Q: What does r²SCAN give for interstitial Ti (Ti_i) in ZB indium monophosphide (at the global minimum of its migration energy profile) (remark: this method missed its lab check)?
A: The isotropic principal value of the elastic dipole (positive if it expands the crystal) (charge +4, Fermi level at the valence band top) is 12.9 eV.